Computed values

- La-doped HfO2/SiO2 gate stack on Si(001), mean line of the regular O atoms inside the amorphous SiO2 on the channel's upper face in a stack: PBEsol on HSE06 geometries (remark: one small model of the interface) SD of the initial-state O 1s CLS over atomic sites 0.16 eV